DFT results

Si at the Σ13 (510)[001] symmetric tilt grain boundary in bcc Mo, interstitial, 1.32 solute atoms per nm² / LAK + Landauer transport (remark: the same calculation in r2SCAN missed its lab check on pure metals' clean boundaries; may not be converged) / ΔγGB (specific resistance change from the clean GB) 0.030 fΩ m² / ASR (area-specific resistance) 0.655 fΩ m² / ⟨R⟩, average electron reflection probability 43.9 % / conductance per area from the Landauer formula 0.6694 ×10¹⁵ S/m²